First-principles data

Compound	System	Theory	Remark	Result
pristine (010) facet of β-phase Ga2O3	C atom (in C4H12NSi; bonded to 3 H and N; 2.3 Å above the adsorbate-free surface's top heavy atom) of reacted SiMe2(NMe2)2 (split into C4H12NSi (on Ga and O) and C2H6N (on Ga)), coverage 0.73 per nm²	r2SCAN ΔSCF on r2SCAN+rVV10 geometries	its lab check passed, but had no case like this; the surface is metastable, as it has a lower form; other products may be lower	core-level C 1s binding energy (from the vacuum level of the adsorbate-free surface, calibrated to one measured line) 291.32 eV
uncovered (111) face of aluminum	C atom (in C6H7; bonded to 3 H and C) of reacted Pt(MeCp)Me3 (split into C3H9Pt (on Al) and C6H7 (on Al)), coverage 0.91 per nm²	r2SCAN ΔSCF on r2SCAN+rVV10 geometries	its lab check passed, but had no case like this; other products may be lower; the hole is probably overscreened in this small cell; a charge-transfer final state, so the main line may lie higher	core-level C 1s binding energy (from the Fermi level, calibrated to one measured line) 285.60 eV
hydroxylated hexagonal La2O3(0001), with 10.0 OH per nm²	C atom (in C4H13N2OTi; bonded to 3 H and N; one of 4 alike) of the adsorbed product of the step O-Ti(NMe2)3* + H2O → O-Ti(NMe2)2(OH)* + HNMe2 (earlier: Ti(NMe2)4 binds at O-H and loses NMe2 as HNMe2), coverage 0.83 per nm²	r2SCAN ΔSCF on r2SCAN+rVV10 geometries	its lab check passed, but had no case like this; one of several forms of this termination; the surface is metastable, as it has a lower form; the product may have lower forms; a little less sure, as it converged slowly	core-level C 1s binding energy (from the vacuum level of the adsorbate-free surface, calibrated to one measured line) 289.44 eV
bare monoclinic HfO2(001)	C atom (bonded to H and 2 C) of intact adsorbed hexafluoroacetylacetone (enol), coverage 0.95 per nm²	r2SCAN ΔSCF on r2SCAN+rVV10 geometries	its lab check passed, but had no case like this; the surface is metastable, as it has a lower form; at best metastable, as a reacted form is lower; a bond of the surface opens	core-level C 1s binding energy (from the vacuum level of the adsorbate-free surface, calibrated to one measured line) 290.40 eV
Ir(111)-(2×2) with 0.25 ML of O in fcc sites	C atom (bonded to 3 H, and to Ir of the surface) of intact adsorbed CH3, coverage 0.98 per nm²	r2SCAN ΔSCF on r2SCAN+rVV10 geometries	-	core-level C 1s binding energy (from the Fermi level, calibrated to one measured line) 282.35 eV
bare θ-TaN(0001), ending in Ta	C atom (in C2H5O; bonded to 3 H and C) of reacted EtOH (split into C2H5O (on Ta) and H (on Ta)), coverage 1.12 per nm²	RPBE ΔSCF on r2SCAN+rVV10 geometries	its lab check passed, but had no case like this; the surface is metastable, as it has a lower form; other products may be lower	core-level C 1s binding energy (from the Fermi level, calibrated to one measured line) 284.99 eV
uncovered (111) face of platinum	C atom (in CH3Ga; bonded to 3 H and Ga) of reacted GaMe3 (split into CH3Ga (on Pt) and 2 × CH3 (on Pt)), coverage 0.94 per nm²	PBEsol ΔSCF on r2SCAN+rVV10 geometries	its lab check passed, but had no case like this; other products may be lower	core-level C 1s binding energy (from the Fermi level, calibrated to one measured line) 283.65 eV
hydroxylated wurtzite ZnO(10-10) bearing terminal OH, bridging OH and H2O at 3.0, 3.0 and 3.0 per nm² respectively	C atom (in C2H6Ga; bonded to 3 H and Ga; one of 2 alike) of the adsorbed product of the step O-H* + GaMe3 → O-GaMe2* + CH4, coverage 0.75 per nm²	r2SCAN ΔSCF on r2SCAN+rVV10 geometries	its lab check passed, but had no case like this; the product may have lower forms	core-level C 1s binding energy (from the vacuum level of the adsorbate-free surface, calibrated to one measured line) 288.49 eV